DFT results

the gas-phase abstraction reaction of GeCl₄ with CH₃ to give GeCl₃ and CH₃Cl was studied in ωB97X-D3(BJ), where its C-Cl distance (new bond, second product) equals 1.77 Å, its second-product Mayer bond order for the newly created C–Cl bond equals 0.97 and its Hirshfeld charge at the C center of the second product equals -0.08 e. Within PBE0-D3(BJ) on r2SCAN+rVV10 geometries, one Ne atom in amorphous Si₃N₄ network (at the diffusion-path bottleneck for a single cell, surrounding ring of 5 Si and 5 N, nearest atom of the undisturbed glass 1.28 Å from the centre, closest gas–glass pair Ne–Si at 2.08 Å) (remark: not checked against measurements; a learned potential made the glass; bonds of the glass change) is found to have a bottleneck energy of the easiest permeation path through the glass, relative to the permeant in vacuum of 4.51 eV and a diffusion barrier (highest point on the lowest-barrier path through the glass, relative to the lowest-energy site) of 4.30 eV. Within r2SCAN+rVV10, one In atom on free-standing monolayer h-BN with a single B vacancy whose 3 rim atoms are replaced by O (at the energy maximum along the penetration reaction coordinate) is found to have a normal distance to the central plane of the 2D layer of 0.12 Å, a q_Bader(In) of 0.92 e, a site-projected moment of In (Hirshfeld scheme) of 0.41 Bohr magnetons, a total magnetic moment of 1 Bohr magnetons, a nearest-neighbor In–B distance of 2.06 Å and a nearest-neighbor In–O distance of 2.11 Å. A free-standing 4.98 nm thick (111) film of Ag (Fm-3m) (21 atomic layers, 300 K, current along [10-1], by projection on atomic spheres) was studied in DFT-r2SCAN, where its ballistic conductance projected onto layer 7 from the top, normalized to the total equals 4.8 %, its ballistic conductance projected onto layer 8 from the top, normalized to the total equals 4.8 %, its ballistic conductance projected onto layer 9 from the top, normalized to the total equals 4.8 %, its ballistic conductance projected onto layer 10 from the top, normalized to the total equals 4.8 % and its ballistic conductance projected onto layer 11 from the top, normalized to the total equals 4.8 %. The reaction MoCl5 → MoCl4* + Cl* at a full inhibitor layer of 2,2,6,6-tetramethyl-3,5-heptanedione (enol) (bound by Hthd → C11H19O2* + ½ H2; 1.3 per nm²) on pristine W(110) (surface cell area 1.48 nm², p = 10 Pa) was studied in transition-state theory on optB88-vdW//r2SCAN+rVV10 (remark: not checked against measurements; from a constrained structure, not a true saddle; other bonds change too; with estimated vibrations), where its log10(net TOF / s⁻¹) at 250 °C, without competing reactions equals 4.1, its log10(net TOF / s⁻¹) at 400 °C, without competing reactions equals 4.1 and its log10(net TOF / s⁻¹) at 550 °C, without competing reactions equals 4.0. The Fᵢ-Oᵢ complex in 4H-SiC (P6₃mc) (4H polytype, charge +1, on the C site with 4 Si at 1.88 to 1.90 Å, atom: O with 1 C at 1.40 Å and 2 Si at 1.74 to 1.86 Å, part of the defect) was studied in DFT-r2SCAN, where its O Bader charge q (ground state) equals -1.48 e. the fcc Cu(111) / 7 atomic planes of Ta-terminated rock-salt TaN(111) / 4 atomic planes of hcp Ru(0001) / fcc Cu(111) junction (listed from the bottom up, matched at 13:9:12:13 surface cells, strained by up to 1.6%, each crystal's close-packed rows turned from the last one's by 14° then 30° then 16°, the two leads aligned) was studied in PBEsol + Landauer transport (remark: the same calculation in r2SCAN missed its lab check on sharp joins of pure metals; an idealized interface; a lower structure may exist), where its resistance-area product equals 2.63 fΩ m², its mean probability of electron backscattering at the interface equals 74.5 % and its ballistic Landauer conductance per unit area equals 0.2835 ×10¹⁵ S/m². wurtzite AlN doped with Mg on 18.8% of cation sites and charge-compensated by vacancies on 6.25% of the N sites (no applied stress, one SQS realization with cell contents Al₃₉Mg₉N₄₅, uniformly poled (one domain)) was studied in DFT-PBEsol (remark: the same calculation in r2SCAN+rVV10 missed its lab check), where its piezoelectric modulus d33 equals 13.0 pm/V, its piezoelectric modulus d31 equals -4.6 pm/V, its piezoelectric modulus d15 equals -3.9 pm/V and its d33,f with in-plane substrate clamping, along c equals 8.94 pm/V. Within scalar-relativistic MP2, a single gas-phase pair of neutral P and Mo atoms (lowest electronic state found, relative to the separated-atom limit) (remark: not checked against measurements) is found to have a V(r = 0.2 Å) of 11403.0 eV, a V(r = 0.25 Å) of 6981.0 eV, a V(r = 0.3 Å) of 4571.4 eV, a V(r = 0.35 Å) of 3175.5 eV, a V(r = 0.4 Å) of 2284.0 eV and a V(r = 0.45 Å) of 1634.8 eV. Within transition-state theory on rev-vdW-DF2//r2SCAN+rVV10, the reaction Si-H* + Hf(NEtMe)4 → Si-Hf(NEtMe)3* + HNEtMe (ligand exchange on a hydrogen-ended surface) on Si(111), with one H on each top Si atom (1.15 nm² cell) (remark: not checked against measurements; crowded by its periodic images; the products lie above the transition state) is found to have a base-10 logarithm of the rate constant (s⁻¹) at 100 °C, with the adsorbed state as the initial state of 4.4, a base-10 logarithm of the rate constant (s⁻¹) at 200 °C, with the adsorbed state as the initial state of 6.2, a base-10 logarithm of the rate constant (s⁻¹) at 300 °C, with the adsorbed state as the initial state of 7.4 and a base-10 logarithm of the rate constant (s⁻¹) at 400 °C, with the adsorbed state as the initial state of 8.2. HfF₄ on clean β-Mo₂N(001) (non-dissociative adsorption, θ = 0.69 nm⁻²) was studied in vdW-DF2 (remark: the surface is metastable, as it has a lower form), where its d_min(F_ads-Mo_surf) equals 2.25 Å. An O atom (in C8H8O2Ru; bonded to C; one of 2 alike) of the adsorbed product of the step Ru(chd)(CO)3 → Ru(chd)(CO)2* + CO (chd = 1,3-cyclohexadiene) on hydroxylated α-Al2O3(0001), with 15.3 bridging OH per nm² (coverage 0.73 per nm²) was studied in r2SCAN ΔSCF on r2SCAN+rVV10 geometries (remark: its lab check passed, but had no case like this; the product may have lower forms), where its binding energy Eb of the oxygen 1s level with respect to the vacuum level of the surface without adsorbates (calibrated to one measured line) equals 537.34 eV, its O 1s core-level shift with respect to the substrate line equals 3.10 eV, its initial-state contribution to the O 1s core-level shift relative to the substrate peak equals 3.18 eV and its final-state (screening) contribution to the O 1s binding energy shift from the substrate line equals -0.08 eV. Within PBEsol on rescaled r2SCAN geometries, a substrate-free layer, 0.68 nm thick, parallel to the (110) plane of cubic Ir (Fm3̄m) (5 atomic layers thick, top surface covered by an ordered chlorine overlayer at 9.5 atoms nm⁻², T = 300 K, current ∥ [001]) (remark: not checked against measurements; functionals differ widely on its moments; the adsorbed atoms are so close that they probably repel and overlap) is found to have a ballistic conductance per width G/W at -0.2 eV relative to the Fermi level of 9.81 G₀/nm, a ballistic conductance per width G/W at -0.1 eV relative to the Fermi level of 10.9 G₀/nm, a ballistic conductance per width G/W at +0.1 eV relative to the Fermi level of 9.85 G₀/nm and a ballistic conductance per width G/W at +0.2 eV relative to the Fermi level of 9.70 G₀/nm. The reaction MoCl5 → MoCl4* + Cl* at a full inhibitor layer of butanal (bound by butanal → C4H7O* + ½ H2; 3.8 per nm²), less one molecule per cell, on bare Ru(0001) (1.57 nm² cell, gas at 10 Pa) was studied in transition-state theory on rev-vdW-DF2//r2SCAN+rVV10 (remark: not checked against measurements; from a constrained structure, not a true saddle; the inhibitors move aside, over an unknown barrier; the product can fall back, so it assumes a further step that takes 1 s; with estimated vibrations), where its log10(net TOF / s⁻¹) at 250 °C, without competing reactions equals -0.5, its log10(net TOF / s⁻¹) at 400 °C, without competing reactions equals -0.3 and its log10(net TOF / s⁻¹) at 550 °C, without competing reactions equals -0.1. The F_{O}-V_{Ga} complex in monoclinic Ga₂O₃ (charge +1, spin 3/2, on the Ga site with 4 O at a mean 1.84 Å and the O site with 3 Ga at a mean 1.91 Å, about Cs symmetry, nucleus: F with 2 Ga at 1.96 Å, part of the defect, 3.06 Å from the atom with the most spin) was studied in DFT-HSE06 (remark: the ground state is unsure; in a test radical the isotropic part was over 25% off the all-electron value), where its principal fluorine-19 hyperfine coupling closest to zero equals -2.19 MHz, its middle-magnitude ¹⁹F HFC tensor principal component equals -2.58 MHz, its ¹⁹F hyperfine A-tensor eigenvalue with the largest absolute value equals 5.01 MHz and its core-polarization contribution to the isotropic ¹⁹F hyperfine constant equals -1.26 MHz. Within r2SCAN+rVV10, isolated Al atom on free-standing monolayer 1H-MoS₂ stretched biaxially by 2%, with two closest-spaced S vacancies on opposite faces (at the minimum-energy position) is found to have a normal distance to the central plane of the 2D layer of 1.56 Å, a q_Bader(Al) of 1.24 e, a site-projected moment of Al (Hirshfeld scheme) of 0.09 Bohr magnetons, a total magnetic moment of 1 Bohr magnetons and a nearest-neighbor Al–Mo distance of 2.46 Å.